Compound  Symmetry  Case  Functional  Remark  Result  experiment
Pb3SnSe4  P4/mmm  (110) surface, 6.1 Å film  HSE06  -  calculated minimum direct band gap 1.699 eV  -
Ta₅Mo₂  R3̄m  Zr replacing Ta (Zr_Ta) (next to 4 Mo and 10 Ta), 2.5% Zr doping  r²SCAN  -  DOS within ~0.4 eV of E_F 0.903 states/eV per atom  -
(101) CaPd₄Sn₂ surface  I4/mcm  film thickness 11.6 Å  PBEsol  -  WF 4.2 eV  -
Cu₂ZnSnS₄  I4̄  Be replacing Sn (Be_Sn), substituted fraction x = 1/4  HSE06  doubtful  calculated width of the largest electronic gap close to E_F 1.386 eV; total spin moment per cell 0.250 μB; maximum spin magnetic moment on a single atom 0.048 μB  -
Sr2AlNbO6  Fm-3m  Ga substituting for Al, 1 in 4  PET-OMat-S+D3(BJ) (machine-learned potential)  -  ΔE_sub 3.2 eV  -
ζ′-Au₅Sn  -  -  HISS  -  DOS within ~0.4 eV of E_F 0.230 states/eV per atom  -
YB₆  Pm3̄m  Br replacing B (Br_B), substituted fraction x = 1/24  SG4  doubtful: it includes the strain energy of another functional's geometry  ΔE_sub 5.7 eV  -
La3Pd2Au3  Cmcm  (110) surface, 7.7 Å film  PBEsol  -  DOS within ~0.2 eV of E_F 0.660 states/eV per atom  -
Sr₂Si₂S₃O₃  Fmmm  -  r²SCAN  -  calculated density 4.217 g/cc; mean nearest-neighbor separation 2.195 Å; lattice constant a 7.105 Å; cell length b 8.771 Å; c-axis lattice parameter 9.495 Å; mean interatomic distance between oxygen and its 2 nearest neighbouring atoms 1.852 Å  -
LaHfAu₂Ga₂  Amm2  neutral Ga-site vacancy (V_Ga), 24-atom simulation cell  HISS  doubtful: the average over energy may be far from the value at the Fermi level itself, and can even change the other way  DOS within ~0.4 eV of E_F 0.454 states/eV per atom  -
ZnMoO4  P2/c  Se substituting for Mo, 1 in 4  N12-SX  -  calculated width of the largest electronic gap close to E_F 3.425 eV; calculated E_gap (HOMO-LUMO) 3.425 eV  undoped ZnMoO4 (wolframite, P2/c): band gap 3.22 eV
ZrMo₂B₄  C2/m  W replacing Mo (W_Mo), substituted fraction x = 1/10  r²SCAN  -  lattice constant a 4.543 Å; cell length b 13.92 Å; c-axis lattice parameter 3.132 Å; average bond length at the dopant site (7 nearest neighbors) 2.373 Å; volume change per atom -0.004 %  -
Ga₄Al₂AsSb₅  P1  In replacing Ga (In_Ga) (next to 4 Sb), substituted fraction x = 1/12  r²SCAN  -  lattice constant a 6.088 Å; cell length b 7.456 Å; c-axis lattice parameter 8.611 Å; average bond length at the dopant site (4 nearest neighbors) 2.786 Å; volume change per atom 1.120 %  -
SrRhCoSi2  I-4m2  (100) surface, 4.0 Å film  LDA  -  WF 4.0 eV  -
HfSn3S6Se2  Pm  neutral Sn vacancy (next to 2 S and 4 Se), 24-atom cell, from the pure elements  r²SCAN+D3(BJ)  doubtful  defect formation energy 4.1 eV  -
Zr4InN2  Cmcm  Cd substituting for In, 1 in 4  HSE06  -  ΔE_sub 0.5 eV  -
Mn₂AuC  P6₃/mmc  neutral Au-site vacancy (V_Au), 32-atom simulation cell  r²SCAN  -  mean radial shift ⟨Δr⟩ of the defect's first neighbours (negative if inward) -0.013 Å; largest host-atom relaxation distance 0.044 Å  -
(100) PbO₂ surface  Pnma  film thickness 16.3 Å  WC  -  DOS within ~0.2 eV of E_F 0.243 states/eV per atom  -
Sc₃Ga  Pm3̄m  -  AM05  -  DOS within ~0.4 eV of E_F 1.349 states/eV per atom  -
Cs2NaScH6  Fm-3m  -  HSE06  -  calculated minimum direct band gap 4.231 eV  -
(010) Fe₅Si surface  Cmmm  film thickness 17.7 Å  HSE06  -  calculated band-gap energy 0.0 eV  -
CrB-type NiB  -  Br replacing B (Br_B), substituted fraction x = 1/12  r²SCAN-L  -  DOS within ~0.4 eV of E_F 0.411 states/eV per atom  -
CaPtP  P-6m2  -  HSE06  -  calculated band-gap energy 0.0 eV  -
Ge₆STe₅  P1  As replacing Te (As_Te) (site 4 of 5), substituted fraction x = 1/10  r²SCAN  -  calculated width of the largest electronic gap close to E_F 0.249 eV; calculated E_gap (HOMO-LUMO) 0.000 eV  -